| formula | space group | theory | calculated widest gap near the Fermi level [eV] | calculated gap between filled and empty levels [eV] |
|---|---|---|---|---|
| GaAlBP3 | P3m1, no. 156 | mBEEF | 1.506 | 1.506 |